formula & space group & functional & formation energy [eV per atom] \\
\hline
Li5NBr2 & Immm, #71 & r²SCAN+rVV10 & -1.12 \\
Lu2Rh & I4/mmm, #139 & r2SCAN & -0.63 \\